With Stillinger-Weber (force field), we obtain for Zn4Hg4S3Te5 (P3m1) (+3.6% uniaxial deformation along [1-100]) a strain energy Es of 5.180 meV per atom and a uniaxial stress (tension positive) of 1.690 GPa.

With PBE, we obtain for TaNb2VO8 (Cmmm) a density of states N(E) averaged over approximately EF ± 0.4 eV of 0.394 states/eV per atom, a DOS spin polarization near EF of 32.76 % and a maximum local spin moment of 2.014 Bohr magnetons.

With vdW-DF-cx, we obtain for VTaSe4 (P-6m2) (no spin) (remark: doubtful: it includes the strain energy of another functional's geometry) an energy difference E − EFM (reference initialized as FM) of 71.61 meV per V atom.

Calculations on Ga2AlYN4 (Cm) with HSEsol yield a calculated minimum direct band gap of 2.577 eV.